DFT results

crystal  space group  method  3d-projected local density of states at the Fermi level per eV per copper atom  4d-projected local density of states at the Fermi level per eV per palladium atom  5s-projected local density of states at the Fermi level per eV per tellurium atom  5p-projected local density of states at the Fermi level per eV per tellurium atom
CuPdTe3  P2_1/m, monoclinic  r²SCAN+rVV10  0.18  0.25  0.025  0.46